Simulation summary

Calculations on CaScZrPt<sub>2</sub> (I-4m2) with r²SCAN yield an average volume of calcium atoms by Bader partitioning of 15.3 Å^3, an average volume of scandium atoms by Bader partitioning of 11.8 Å^3, an average volume of zirconium atoms by Bader partitioning of 16.6 Å^3 and an average volume of platinum atoms by Bader partitioning of 35.0 Å^3.

With r²SCAN, we obtain for Ti<sub>4</sub>RhPd (Cmmm) a calculated band gap of 0.00 eV.

With r²SCAN+rVV10 shifted to the HSE06 gap, we obtain for CsLiTiCl<sub>6</sub> (P312) a refractive index n (λ → ∞) of 1.79, an ε<sub>∞</sub> of 3.19, a 589 nm refractive index of 1.86, a long-wavelength Δn of 0.005, a birefringence (λ = 589 nm) of 0.013 and a reciprocal dispersive power of 14.

Calculations on SrNiRu2O8 (C2/m) with r²SCAN+U yield an elastic constant C<sub>46</sub> of -8.1 GPa.

With r²SCAN shifted to the HSE06 gap, we obtain for Sr2CuTaO6 (C2/m) a refractive index n (λ → ∞) of 2.46, an ε<sub>∞</sub> of 6.05, a 589 nm refractive index of 3.25, a long-wavelength Δn of 0.610, a birefringence (λ = 589 nm) of 1.524 and a lowest photon energy with direct absorption coefficient α<sub>dir</sub> ≥ 1 μm⁻¹ of 1.86 eV.

Calculations on Rb2SnO2 (P212121) with r²SCAN yield an average Bader charge of Rb of 0.81 e, an average Bader charge of Sn of 1.15 e and an average Bader charge of O of -1.38 e.

Calculations on Y<sub>3</sub>NiRh<sub>2</sub> (P-3m1) with r²SCAN (remark: metallic, and in good metals electrons carry most of the heat) yield a bulk modulus divided by modulus of rigidity of 2.71, a longitudinal sound velocity of 4.58 km s⁻¹, a shear-wave speed c<sub>s</sub> of 2.28 km s⁻¹, an average sound velocity of 2.55 km s⁻¹, a Debye temperature of 281 K and a minimum lattice thermal conductivity of 0.70 W m-1 K-1.

With r²SCAN+rVV10 shifted to the HSE06 gap, we obtain for Ba<sub>4</sub>SeS<sub>3</sub> (Cmmm) a refractive index n (λ → ∞) of 2.13, an ε<sub>∞</sub> of 4.52, a 589 nm refractive index of 2.23, a long-wavelength Δn of 0.001, a birefringence (λ = 589 nm) of 0.001 and a reciprocal dispersive power of 13.